First-principles data

Compound  Space group  System  Theory  Result
ordered HfS1.5Se0.5  Pm  two-dimensional crystal, 3 layers  HSE06+D3  calculated min. direct gap 1.672 eV
IrCo2NiGa4  R-3m  -  r2SCAN  a-axis lattice constant 4.133 Å; c-axis lattice parameter 20.26 Å; density 10.77 g cm⁻³; mean nearest-neighbour (NN) spacing 2.475 Å; closest atom–atom distance 2.457 Å
Ca4YIn5  P4/mmm  -  SevenNet-l3i5 (machine-learned potential)  isotropic shear modulus μ (Hill approximation) 12.00 GPa; polycrystalline Young's modulus (Hill) 32.58 GPa; elastic stiffness coefficient c11 45.11 GPa; elastic stiffness coefficient c12 34.72 GPa; elastic stiffness coefficient c13 34.25 GPa; elastic stiffness coefficient c33 44.93 GPa
GaBNP  -  In substituting for Ga in a sheet, 1 in 8  r2SCAN  ionisation energy 5.51 eV